DFT results

With PBE, we obtain for CdFeTe2 (P-4m2) (+3% biaxial strain in the (001) plane, other dimensions held) a calculated energy gap of 0.00 eV. Calculations on Cu₂PbO₂ (C2/c) with PW91 (remark: doubtful) yield a hole effective mass mh* harmonically averaged over directions of 1.484 m_e. With PET-OMat-S (machine-learned potential), we obtain for ordered CdS₀.₅Se₀.₅ (P4̄m2) (+3% biaxial strain in the (001) plane, other dimensions held) a lowest zone-centre optic mode frequency (negative when imaginary) of 51.30 cm⁻¹. With PBEsol, we obtain for Pb₆S₅Se (C2/m) (+1.5% biaxial strain in the (100) plane) a strain-induced change in total energy of 3.771 meV atom⁻¹ and an avg. in-plane stress (+ = tension) of 1.546 GPa. Calculations on ZnLaScO₄ (I4mm) with SevenNet-l3i5 (machine-learned potential) yield a ΔHf of -2.56 eV per atom. With r2SCAN, we obtain for Ta₆CN₂ (P312) a ΔHf of -0.94 eV per atom. With PBE, we obtain for TiBiFe₂O₆ (R3) a DOS within ~0.2 eV of EF of 0.742 states/eV per atom, a spin polarization near the Fermi level of 23.44 % and a maximum site-projected spin moment of 3.377 μ_B. Calculations on Sn₂C (I4₁/amd) with PBE+D3(BJ) yield a ΔHf of 1.06 eV per atom. Calculations on Ni (Im-3m) (at 4.5 GPa) with MEAM (force field) yield an enthalpy relative to hcp of 139.3 meV atom⁻¹. With PBE, we obtain for SrGa₂ (P6/mmm) (on the lattice of CaGa2) a D(EF) of 0.471 states/eV per atom and a ⟨vF⟩ of 6.432 10⁵ m/s. Calculations on Ti₂NbCN₂ (P3m1) with SevenNet-l3i5 (machine-learned potential) yield a ΔHf of -1.31 eV per atom. Calculations on TiTaO₄ (P4̄m2) with PBEsol yield a DOS within ~0.2 eV of EF of 0.743 states/eV per atom, a spin polarization near the Fermi level of 81.58 % and a maximum site-projected spin moment of 0.666 μ_B. Calculations on ordered Cd₀.₅Zn₀.₅WO₄ (P2) (-3% biaxial strain in the (001) plane) with PBEsol (remark: doubtful) yield a conduction-band effective mass of 2.28 m_e. Calculations on CdZnS2 (P3m1) (+3% biaxial strain in the (0001) plane) with PBEsol yield a volume per atom of 22.6 Å3/atom. Calculations on ordered SrZr₀.₅Ti₀.₅O₃ (Fm3̄m) with PBEsol yield a lowest zone-centre optic mode frequency (negative when imaginary) of -142.3 cm⁻¹, a ⟨ε∞⟩ of 5.355, an orientationally averaged refractive index in the long-wavelength limit of 2.314 and a birefringence (ne − no) of 0.000. With PBE+D3(BJ), we obtain for AlB₅P₆ (Amm2) a volume per atom of 16.3 Å3/atom. With PET-OMat-S (machine-learned potential), we obtain for Ru2Co3AgAl6 (P-3m1) a volume per atom of 13.1 Å3/atom. With vdW-DF2, we obtain for AuHgSn8 (C222) a ΔHf of 0.05 eV per atom. Calculations on ordered Mg₀.₂₅Cd₀.₅Zn₀.₂₅Se (I4̄) (-2.4% biaxial strain in the (001) plane) with WC yield a conduction-band effective mass of 0.10 m_e. Calculations on ScGa2AlN4 (P-42m) with PET-MAD-S 1.6 (machine-learned potential) yield an elastic tensor component C44 of 120.1 GPa. With PBE, we obtain for Li2GaAlO4 (C2/m) (+2% biaxial strain in the (001) plane) a calculated energy gap of 4.39 eV. Calculations on B2 TiPt (at 6 GPa) with PBEsol (remark: without LO-TO splitting) yield a top zone-centre optical mode of 168 cm⁻¹. With PBEsol, we obtain for Ca2GaPb (Amm2) (on the lattice of Ca2GaSn) a ⟨vF⟩ of 4.272 10⁵ m/s. Calculations on cubic PbZrO3 (Pm-3m) with HSE06@PBE yield a calculated direct band gap of 3.480 eV.